{"compound": "HgIn", "system": "(11-20) film, about 7 Å thick, with thallium in place of the outermost mercury", "method": "PBE", "E_vac − EF [eV]": 3.70}
{"compound": "fcc titanium", "system": "(110) surface, 8.6 Å thin film", "measured": "Ti (hcp, P63/mmc): work function = 4.33 eV", "method": "PBE", "E_vac − EF [eV]": 3.29}
{"compound": "L11 NiCu", "system": "(10-10) surface, 5.7 Å thin film", "method": "PBEsol", "E_vac − EF [eV]": 4.90}
{"compound": "HfCd", "system": "(110) film, around 9 Å thick, {100} surface in the parent cubic setting, substitutional Ga on the outermost Cd sites", "method": "r2SCAN", "E_vac − EF [eV]": 3.86}